At the r2SCAN+rVV10 level, the etch step (*O)Si(OH)3 + H3PO4(g) → *OH + Si(OH)3(OPO(OH)2)(g) (H3PO4 breaking the last Si-O back bond; once the site has reacted with 1 H2O) on α-quartz SiO₂(0001) surface with 9.7 geminal OH groups per nm² (1.44 nm² cell) (remark: charges from the smooth valence density) shows an AIM atomic charge of the reacting Si at the TS geometry of 3.24 e and an AIM atomic charge of the reacting H at the TS geometry of 0.67 e.